At the harmonic transition-state theory on r2SCAN+rVV10//rev-vdW-DF2 level, the reaction Rh(EtCp)(CO)2* → Rh(EtCp)(CO)* + CO* on Rh(111) precovered with 10.2 O per nm² (1.57 nm² cell) (remark: the same calculation in rev-vdW-DF2 missed its lab check on clean surfaces' barriers; the slab's lower magnetic state isn't used; may be too fast, as any rise to the separated fragments isn't counted) shows a log10 of the forward rate constant in s⁻¹ (200 °C) of 10.4, a log10 of the forward rate constant in s⁻¹ (300 °C) of 10.8, a log10 of the forward rate constant in s⁻¹ (400 °C) of 11.0 and a log10 of the reaction probability per collision from the gas (300 °C, if the layer doesn't block it) of 0.0.

At the harmonic transition-state theory on optB88-vdW//rev-vdW-DF2 level, the reaction cyclo[CH(SiI2)CHCHCHCH]* → cyclo[CH(SiI)CHCHCHCH]* + I* on Si-terminated C49-TiSi2(021) (axes a < c < b) (remark: the same calculation in rev-vdW-DF2 missed its lab check on barriers) shows a log10 of the forward rate constant in s⁻¹ (200 °C) of 13.0, a log10 of the forward rate constant in s⁻¹ (300 °C) of 13.0, a log10 of the forward rate constant in s⁻¹ (400 °C) of 13.1 and a log10 of the backward rate constant in s⁻¹ (300 °C, per site at unit coverages) of 3.6.

According to harmonic transition-state theory on RPBE//rev-vdW-DF2, the loss of one H atom from adsorbed CH2CHCH2 to the Ir(100) surface, leaving CH2CHCH* and H* has a log10 of the forward rate constant in s⁻¹ (200 °C) of 10.1, a log10 of the forward rate constant in s⁻¹ (300 °C) of 10.6, a log10 of the forward rate constant in s⁻¹ (400 °C) of 11.0 and a log10 of the backward rate constant in s⁻¹ (300 °C, per site at unit coverages) of 7.6.

According to harmonic transition-state theory on optB88-vdW//rev-vdW-DF2, the dissociation of adsorbed Mo(C6H6)2 to adsorbed Mo(C6H6) and C6H6 on the Mo(110) surface with NH preadsorbed at a coverage of 9.1 nm⁻² (1.75 nm² cell) (remark: the same calculation in rev-vdW-DF2 missed its lab check on clean surfaces' barriers; the layer rearranges into a higher form than its reference, and a lower one may exist; the layer has a lower arrangement that the search missed; the barrier may be too high, as the path starts above the reactants' lowest state; the saddle has no imaginary mode on a rigid slab; DFT didn't follow the whole path; may be too fast, as any rise to the separated fragments isn't counted) has a log10 of the forward rate constant in s⁻¹ (200 °C) of 1.2, a log10 of the forward rate constant in s⁻¹ (300 °C) of 3.1 and a log10 of the forward rate constant in s⁻¹ (400 °C) of 4.5.

According to harmonic transition-state theory on optB88-vdW//rev-vdW-DF2, Al(CH2CHCH2)(C2H5)* → Al(C2H5)* + CH2CHCH2* on Al-terminated NiAl(100) (remark: the same calculation in rev-vdW-DF2 missed its lab check on barriers) has a log10 of the forward rate constant in s⁻¹ (200 °C) of 11.5, a log10 of the forward rate constant in s⁻¹ (300 °C) of 11.7, a log10 of the forward rate constant in s⁻¹ (400 °C) of 11.8 and a log10 of the backward rate constant in s⁻¹ (300 °C, per site at unit coverages) of 4.7.

According to harmonic transition-state theory on r2SCAN+rVV10//rev-vdW-DF2, the reaction Ru(C6H6)(chd)* → Ru(cyclo[CH2CHCHCHCHCH])(C6H6)* + H* on Ru(10-15) precovered with 5.9 O per nm² (1.69 nm² cell, chd: 1,3-cyclohexadiene) (remark: the same calculation in rev-vdW-DF2 missed its lab check on clean surfaces' barriers; the layer rearranges into a higher form than its reference, and a lower one may exist; an adsorbate's ring lies on the surface, and has nearly left its metal; the barrier may be far too high, as the path may not begin at the reactant's lowest pose; the search may have missed a lower arrangement of the layer; the barrier may be too low, as DFT didn't follow the whole path; may be too fast, as any rise to the separated fragments isn't counted) has a log10 of the forward rate constant in s⁻¹ (200 °C) of 8.6, a log10 of the forward rate constant in s⁻¹ (300 °C) of 9.6 and a log10 of the forward rate constant in s⁻¹ (400 °C) of 10.2.

At the harmonic transition-state theory on optB88-vdW//rev-vdW-DF2 level, the reaction NH3* + O* → NH2* + OH* on Si-terminated ZrSi2(021) (axes c < a < b) (remark: the same calculation in rev-vdW-DF2 missed its lab check on barriers) shows a log10 of the forward rate constant in s⁻¹ (200 °C, per site at unit coverages) of 6.5, a log10 of the forward rate constant in s⁻¹ (300 °C, per site at unit coverages) of 7.5, a log10 of the forward rate constant in s⁻¹ (400 °C, per site at unit coverages) of 8.2 and a log10 of the backward rate constant in s⁻¹ (300 °C, per site at unit coverages) of 4.3.

At the harmonic transition-state theory on rev-vdW-DF2 level, the reaction CH2N* → CH2* + N* on Mo/Si-terminated tetragonal MoSi2(110) (remark: this method missed its lab check on barriers) shows a log10 of the forward rate constant in s⁻¹ (200 °C) of -0.5, a log10 of the forward rate constant in s⁻¹ (300 °C) of 2.0, a log10 of the forward rate constant in s⁻¹ (400 °C) of 3.7 and a log10 of the backward rate constant in s⁻¹ (300 °C, per site at unit coverages) of -2.4.